* Ni-for-Ru substitution at the Σ9 (221)[1-10] STGB of CsCl-type RuAl, solute swapped for a Ru atom 2.9 Å from the plane of the boundary, one per 0.80 nm² of boundary area: r2SCAN meta-GGA (remark: not checked against measurements) energy of the segregated solute minus that of the solute on a substitutional site in bulk RuAl 0.04 eV